DFT results

crystal	symmetry	case	method	remark	result
HfZrMo2	P4/mmm	on the lattice of HfTaMo2	WC	-	theoretical Eg 0.00 eV
Bi3In4S12Sb	Pm, monoclinic	-	PBEsol	-	ΔHf -0.50 eV per atom
C2NO3Y6	C2/m, monoclinic	-	PBEsol	-	DOS within ~0.4 eV of EF 0.135 states/eV per atom
CaIrCu	Imma	-	LAK	-	DOS within ~0.2 eV of EF 0.746 states/eV per atom
Sc-Zn-Sn compound Sc2Zn2Sn	Cmmm, orthorhombic	-	HSE03	-	theoretical Eg 0.00 eV
IrPtSn4	P4/mmm	-	SG4	-	incompressibility 124 GPa
FrCsAgScCl6	F-43m	-	PBEsol+SOC	-	mean atomic volume 27.7 Å³/atom
NaLiS	P42/mmc	-	HSE06	-	ΔHf -1.22 eV per atom
ordered In0.4Ga0.6As0.4Sb0.6	R3m, rhombohedral	+0.5% biaxial strain in the (10-10) plane	PBEsol	-	lowest Γ-point phonon frequency excluding acoustic modes (imaginary reported as negative) 28.22 1/cm
cubic MgO2	-	-	r2SCAN	-	mean atomic volume 9.4 Å³/atom
half-Heusler AuBiCa	-	-	rev-vdW-DF2	without LO-TO splitting	highest phonon wavenumber at q = 0 (without LO–TO splitting) 174 1/cm
Al2BaSe6Si	P1, triclinic	+1.2% biaxial strain in the (010) plane	MACE-MPA-0 (machine-learned potential)	-	total energy per atom referenced to zero strain 1.252 meV/atom; half-trace of the in-plane stress tensor (compression negative) 0.595 GPa